First-principles data

crystal  system  method  remark  result
clean (2 × 1) Si(001) surface  band of the wag of SiH2 bonded to C and Ge (mixed with the rock of CH3 bonded to Si; Si-C stretch of CH3 bonded to Si; one mode per cell) at the reacting site after the step SiH3CH3(g) → SiH2CH3* + H* (at the two atoms of one dimer (bare Si and bare Ge)), computational cell 2.4 nm² in area  rev-vdW-DF2  the product may have lower forms  harmonic wavenumber 647 cm-1
alpha-cristobalite SiO2 (101) surface carrying 4.9 × 10¹⁴ single silanols/cm²  band of the Si-O stretch of OH bonded to Hf and Si (one mode per cell) at the reacting site after the step Hf-O-H* + TiCl4 → Hf-O-TiCl3* + HCl (earlier: HfCl4 binds at O-H and loses Cl as HCl, then H2O replaces the grafted group's Cl with OH, releasing HCl (three times)), computational cell 1.6 nm² in area  r²SCAN+rVV10  such values missed their lab check in r2SCAN+rVV10; the product may have lower forms; less sure, as it couples to atoms that were held  harmonic wavenumber 819 cm-1; harmonic wavenumber with D in place of H 792 cm-1
hydroxylated m-HfO2(-111) surface (OH coverage: 2.3 nm⁻² terminal, 2.3 nm⁻² bridging)  band of the O-H stretch of OH bonded to Hf (one mode per cell) at the reacting site before the step O-H* + AlEt3 → O-AlEt2* + C2H6, computational cell 1.3 nm² in area  GGA-PBEsol  such values missed their lab check in r2SCAN+rVV10  harmonic wavenumber 3703 cm-1
β-Si3N4(0001) with NH2 and NH coverages of 6.0 and 6.0 nm⁻²  band of the bend of NH bonded to Ru and Si (the lower in wavenumber of 2 such; one mode per cell) at the reacting site after the step N-H* + RuCp2 → N-Ru(C5H5)* + CpH, computational cell 1.5 nm² in area  r²SCAN+rVV10  such values missed their lab check in r2SCAN+rVV10; the product may have lower forms; less sure, as it couples to atoms that were held  harmonic wavenumber 718 cm-1